Calculated properties

| compound | symmetry | theory | formation energy [eV/atom] |
|---|---|---|---|
| C30H28CuN8O6S2 | P-1 | r2SCAN+rVV10 | -0.09 |